Within r2SCAN, SrGaSbO (P63mc) is found to have a frequency of the strongest IR mode of 282 cm⁻¹, an absolute infrared intensity of the most intense band of 858 km/mol, a combined IR intensity of all vibrational modes of 1904 km/mol and a highest polar LO phonon frequency of 619 cm⁻¹.